Q: What does r²SCAN+rVV10 give for PH$_{3}$/H(1 ML, fcc)/Co(0001) (coverage 1.19 per nm², intact)?
A: The shortest bond from adsorbate P to surface Co is 2.19 Å and the largest change in P-H bond length on adsorption is -0.006 Å.